C12H28N2O4Pd [P-1]
functional: r²SCAN+rVV10
average Bader volume of N: 9.2 Å^3
average Bader volume of H: 6.6 Å^3
average Bader volume of Pd: 17.6 Å^3
average Bader volume of C: 8.5 Å^3
average Bader volume of O: 16.1 Å^3

CaMgIn6 [P4/mmm]
functional: r2SCAN meta-GGA
average Bader charge of Ca: 1.31 e
average Bader charge of Mg: 1.47 e
average Bader charge of In: -0.46 e

BaNbS3 [Pm-3m]
functional: r2SCAN meta-GGA
barium 5d density of states at the Fermi energy per eV per barium atom: 0.056
niobium 4d density of states at the Fermi energy per eV per niobium atom: 0.96
sulfur 3p density of states at the Fermi energy per eV per sulfur atom: 0.11

PbIn2SnCl6 [No. 146]
functional: r²SCAN+rVV10
energy separation between the two highest valence bands: 0.06 eV

Ag2InGa2 [No. 194]
functional: r2SCAN meta-GGA
L* value: 92
colour parameter a*: -2
CIE 1976 b* coordinate: -1
C* value in CIELAB color space: 2

Mg2NiGe2 [No. 12]
functional: r2SCAN meta-GGA
electric field gradient (EFG) Vzz at nickel nuclei: 2.34 ×10²¹ V/m²
EFG asymmetry (Ni): 0.43
absolute value of eQV_zz/h at the nickel nucleus: 9.17 MHz
highest zero-field quadrupole resonance frequency of the Ni nuclei: 4.72 MHz

Na2NiH6 [No. 225]
functional: r2SCAN meta-GGA
energy separation between the two highest valence bands: 0.00 eV

Mg2NbPt3Bi3 [No. 9]
functional: r2SCAN meta-GGA
bismuth 6p occupation number per atom: 3.7
normalized first moment of the occupied Bi 6p projected density of states about EF: -3.72 eV